Computed values

Crystal  Symmetry  Functional  Result
La2Ir4InSn3  P-4m2  DFT-r2SCAN  plasma energy 3.64 eV; root mean square (RMS) electron velocity on the Fermi surface 4.01 ×10⁵ m/s; λ × ρ0 16.3 ×10⁻¹⁶ Ω m²; ħω_p,min 2.83 eV; maximum plasma frequency 3.98 eV; figure of merit ρλ along the optimal transport axis 14.1 ×10⁻¹⁶ Ω m²
PdIBr4  P-1  r2SCAN+rVV10  E_f -0.2 eV atom⁻¹
Rb5Cd2Tl11  Amm2  DFT-r2SCAN  compression modulus 14 GPa
Er6Ni2Sn  Immm  DFT-r2SCAN  g(EF) 0.77 per eV per atom
Ca3MnO4  C2/m  r2SCAN+U  modulus of rigidity 74.4 GPa; Young's modulus 186 GPa; Poisson coefficient 0.25; ρ 3.81 g/cm³; bulk modulus of elasticity 125 GPa; universal anisotropy index (5G_V/GR + KV/KR − 6) 0.03
NaCu2HgF8  I422  DFT-r2SCAN  DOS at EF with SOC 0.45 per eV per atom
TiPtZn  Cmcm  DFT-r2SCAN  product of resistivity and electron mean free path along the least favourable axis 22.2 ×10⁻¹⁶ Ω m²
Mn2Al4Si5O18  Cccm  r2SCAN+U  dE_g/dP -27.2 meV/GPa; computed ∂Eg/∂(ln V) 3.62 eV; computed direct-gap volume deformation potential aV 3.85 eV; logarithmic derivative of the magnetic moment with respect to volume 0.01; bulk modulus of elasticity 133 GPa
Ba2CuZn3Ge4  P-4m2  DFT-r2SCAN  real part of the relative permittivity at 633 nm 5.1; dielectric loss factor ε″ at 633 nm wavelength 14
Pd4Pt3Zn  C2/m  DFT-r2SCAN  product of resistivity and electron mean free path along the least favourable axis 12.6 ×10⁻¹⁶ Ω m²; degree of transport spin polarisation 17 %
RhAl2  Fd-3m  DFT-r2SCAN  volume per atom 15 A^3/atom
MgPtCuAl  F-43m  DFT-r2SCAN  partial DOS of Pt 5d states at EF per eV and Pt atom 0.21; partial DOS of Cu 3d states at EF per eV and Cu atom 0.083; partial DOS of Al 3p states at EF per eV and Al atom 0.44
Ba2In2Bi5  P4/mmm  r2SCAN+rVV10  volume per atom 34 A^3/atom
GdTa6Cl18  R-3  r2SCAN+rVV10 shifted to the HSE06 gap  refractive index perpendicular to the c axis at 589 nm 1.71; nc(589 nm) 1.80
AcFePoO6  P-31c  r2SCAN+U  E_f -2.0 eV atom⁻¹
Cu2HgSiTe2Se2  Fmm2  DFT-HSE06  computed smallest direct band-gap energy Eg,dir 0.86 eV; computed band gap including spin-orbit coupling 0.59 eV; computed lowest direct energy gap with spin–orbit effects 0.72 eV